Calculated properties

rev-vdW-DF2 run on Al(hfac)(CH3) adsorbed on Rh(211), hfac: hexafluoroacetylacetonate finished: shortest Al-Rh distance (adsorbate Al, surface Rh) = 2.39 Å, shortest C-Rh distance (adsorbate C, surface Rh) = 2.10 Å, intra-adsorbate Al–C bond length = 2.28 Å, intra-adsorbate Al–O bond length = 1.82 Å, intra-adsorbate O–C bond length = 1.34 Å, maximum C–C bond distance in the adsorbate = 1.53 Å
rev-vdW-DF2 run on AlCl2 adsorbed on Al/Rh-terminated RhAl(110) finished: shortest Al-Rh distance (adsorbate Al, surface Rh) = 2.53 Å, shortest adsorbate-surface Al-Al bond length = 2.82 Å, shortest Cl-Al distance (adsorbate Cl, surface Al) = 2.60 Å, longest aluminum-chlorine bond length in the adsorbate = 2.24 Å